Within a mean-field microkinetic model on optB88-vdW//rev-vdW-DF2 (worse than guessing on published processes), thermal ALD of Mo on Mo(111) from MoOCl4, then N2H4 (doses: 10 Pa for 2 s then 100 Pa for 10 s, with 5 s purges) (remark: this model missed its lab check; saturation is unsure, as dense layers rebuild the surface; no growth of Mo, with solid MoN favoured; that may be false, as this functional puts deposition too far uphill) is found to have a net Mo growth per cycle (100 °C) of 0.00 atoms/nm². Within a mean-field microkinetic model on optB88-vdW//rev-vdW-DF2 (worse than guessing on published processes), thermal ALD of Mo3Si on Si-terminated Mo3Si(110) from MoF5, then SiHCl3, then H2 (doses: 10 Pa for 2 s then 100 Pa for 10 s then 100 Pa for 10 s, with 5 s purges) (remark: this model missed its lab check; growth from the precursor alone may be false; some by-products' volatility is assumed; saturation is unsure, as dense layers rebuild the surface; no growth of Mo3Si; that may be false, as this functional puts deposition too far uphill; the outcome rests on a by-product's vapour pressure, which is very unsure) is found to have a net Mo growth per cycle (200 °C) of -0.096 atoms/nm² and a net Si growth per cycle (200 °C) of -0.032 atoms/nm².